Calculated properties

[r²SCAN molecular dynamics] GaN in P63mc, recoiling Ga atom, wurtzite structure, bonded to 4 N, 192-atom cell at 0 K, kicked about 3° off the line of one of its bonds, away from that neighbour, 67° from pointing at a bonded neighbour, 72° from the c axis, on a line that passes 1.3 Å from the Ga atom 4.3 Å ahead (remark: not checked against measurements): stored defect energy after relaxation (24.8 eV PKA) = 11.76 eV